{"formula": "amorphous InGaZnO4 of low density (5.24 g/cm³)", "case": "O atom (bonded to 1 In, 1 Ga and 1 Zn; 3.47 Å from the defect) at interstitial H (charge +1; as a hydroxyl; nearest metals In at 2.6 Å, Zn at 2.7 Å, Zn at 2.7 Å, Zn at 2.7 Å and Ga at 3.3 Å)", "xc": "LAK on r²SCAN geometries", "remark": "such values missed their lab check; a learned potential made the glass", "NQCC C_Q for ¹⁷O [MHz]": 3.96}